[r2SCAN] Si at the Σ3 (111)[1-10] symmetric tilt grain boundary in bcc Mo, substituting for Mo 1.9 Å from the boundary plane, one solute atom per 0.69 nm² (remark: this method missed its lab check): energy of the segregated solute minus that of the solute on a substitutional site in bulk Mo = -0.10 eV
[ωB97M-V/SMD//B3LYP-D4] Si(OH)2(CH3)2(aq) + H3PO4(aq) → Si(OH)(CH3)2(OP(O)(OH)2)(aq) + H2O(aq), un-ionized molecules at 1 M in pure water, without explicit solvation (remark: checked against only a few measurements): change in Gibbs energy on reaction at 25 °C = -2.1 kJ/mol, ΔE_rxn (electronic) = -22.5 kJ/mol
[ωB97M-V//r2SCAN+rVV10] hydroxylated α-Al2O3(0001), with 15.3 bridging OH per nm², reaction O-AlMe2* + H2O → O-AlMe(OH)* + CH4 (co-reactant's ligand exchange; following O-H* + AlMe3 → O-AlMe2* + CH4; the grafted Al is bonded to one O and one OH of the surface), 1.37 nm² cell (remark: r2SCAN+rVV10 missed its lab check on barriers): activation barrier relative to the adsorbed state = 0.63 eV, ΔE_TS with reactants at infinite separation as reference = -0.02 eV, ΔE‡_rev (adsorbed products) = 1.73 eV
[transition-state theory on r2SCAN+rVV10] clean ruthenium (0001) surface, reaction [C4H10O3P]H* + Ru(EtCp)(dmpd) → [C4H10O3P]Ru(EtCp)* + Hdmpd (Ru(EtCp)(dmpd) = (2,4-dimethylpentadienyl)(ethylcyclopentadienyl)ruthenium) at a full inhibitor layer of butylphosphonic acid (bound by BuPO3H2 → PC4H10O3* + ½ H2; 5.7 per nm²), less one molecule per cell,, in-plane cell area 1.57 nm², pressure of the gas 10 Pa (remark: not checked against measurements; from a constrained structure, not a true saddle; the final products' energy is unknown; the reference layer relaxed to a lower form; with estimated vibrations): log10(r_net / s⁻¹) per site at 150 °C, competing reactions neglected = -45.6, log10(r_net / s⁻¹) per site at 250 °C, competing reactions neglected = -37.1, log10(r_net / s⁻¹) per site at 350 °C, competing reactions neglected = -31.3
[ωB97M-V/SMD//B3LYP-D4] the transition state in the aqueous oxidation of the Ge-Ge bond of GeH2(GeH3)-GeH3 (a cluster model of germanium) by H2O2, 3 further explicit waters, etchant at 1 mol/L, one-step oxidation; at this point: 2 Ge-O bonds form, Ge-Ge breaks, O-O breaks and 4 H transfers (remark: probably too high, as this functional overestimates saddles with a long O-O bond): Wiberg bond index (WBI) for the Ge-Ge bond to the departing group = 0.65, IAO charge on the central Ge atom = 0.28 e, net atomic charge of the leaving Ge from IAO population analysis = 0.39 e, WBI(Ge–O, forming) = 0.27
[HSE06 on r2SCAN geometries] InGaZnO4 in a low-density amorphous state at 5.53 g/cm³, Ga atom (bonded to 4 O at 1.83 to 1.93 Å), quenched sample no. 3, free of defects (remark: such values missed their lab check; a learned potential made the glass; the sign means little, as η is near 1): NQCC C_Q for Ga-71 = -16.4 MHz
[r2SCAN] W in Im-3m, W migration by the vacancy mechanism, path: a nearest-neighbour hop (remark: a loosely converged saddle; the same calculation in PBEsol missed its lab check): activation volume for migration (positive when the barrier increases with pressure) = 0.8 Å3, dE_m/dε for in-plane biaxial strain, (110) plane (ε > 0 in tension, min. over orientations) = -74 meV/%, biaxial strain sensitivity of the activation energy for migration, (110) plane, tension positive, signed maximum over orientations = 38 meV/%, strain derivative of the migration barrier for uniaxial stress along [100] (tensile strain positive) = -7 meV/%
[TASK] near-interface oxygen vacancy in a-Al2O3/a-InGaZn4O7, depth in a-InGaZn4O7 = 6.4 Å, relative to interface 1 (remark: one site in one model; a metastable level in HSE06; the same calculation in HSE06 missed its lab check): E(+1/0) − E_V, with E_V of amorphous InGaZn4O7 = 1.10 eV
[B3LYP-D4/C-PCM] third transition state for Si–O bond cleavage in SiF3-OSi(OH)F2 (SiO2 cluster model) by H3PO4 in water, 3 further explicit waters, etchant at 1 mol/L, associative path; at this point: Si-O breaks and H transfer: Si(central)–O(leaving) bond length = 3.213 Å, unsigned wavenumber of the imaginary mode = 46 1/cm
[PBEsol ΔSCF on r2SCAN+rVV10 geometries] amorphous HfO2 with 6.7 OH per nm², C atom (bonded to H, O and C, and to O of the surface) of intact adsorbed MeCHO, coverage 0.84 per nm² (remark: its lab check passed, but had no case like this; one small patch, and a learned potential made the glass; a bond of the surface opens): C 1s binding energy (referenced to the vacuum level of the adsorbate-free surface, calibrated to one measured line) = 292.32 eV
[r2SCAN+rVV10] Pca2₁ Hf0.5Zr0.5O2 with Al on 3.12% and Ta on 3.12% of the cation sites, stress-free, single Hf15Zr15AlTaO64 special quasirandom structure, collective polarization reversal through the nonpolar tetragonal intermediate (remark: this method missed its lab check; real films switch at far lower fields): E_c (intrinsic, max. path slope, forward) = 12.4 MV/cm, backward-switching intrinsic E_c, from the steepest gradient of the energy–polarization path = 12.3 MV/cm
[r2SCAN-D4//ωB97X-D3(BJ)] electron-attachment-induced dissociation of Ge2H4 gas into the GeH2⁻ anion and neutral GeH2, parent molecule: digermene (remark: not checked against measurements): 0 K thermochemical limit for the reaction = 0.82 eV